DFT results

Formula, System, Method, Remark, Segregation energy from a substitutional site in bulk RuAl (negative if bound) [eV]
"RuAl (CsCl prototype), Σ5 (310)[001] symmetric tilt GB, Co on Ru site", "solute on the Ru site 1.7 Å away from the interface plane, boundary area of 0.84 nm² per solute atom", r²SCAN, not checked against measurements, 0.03